Simulation summary

Formula  Theory  Remark  ZPE-uncorrected reaction energy (electronic energies only) [eV]  Reaction free energy at 200 °C with each gas at 1 bar [eV]  Reaction free energy at 300 °C with each gas at 1 bar [eV]  Reaction free energy at 400 °C with each gas at 1 bar [eV]
the reaction RuF5(g) + 5/6 (CH3)3CNH2(g) → Ru(s) + 5/6 CH3CCH(g) + 5/6 HCN(g) + 5 HF(g)  RPBE//rev-vdW-DF2  this method missed its lab check, putting depositions too far uphill  -0.12  -3.70  -4.37  -5.05
reaction Mo(CH2CHCH2)4(g) + (CH3)2NNH2(g) → Mo(s) + 11/3 CH3CHCH2(g) + CH3NCH2(g) + HCN(g)  r2SCAN+rVV10//rev-vdW-DF2  this method missed its lab check, putting depositions too far uphill  0.10  -3.67  -4.39  -5.10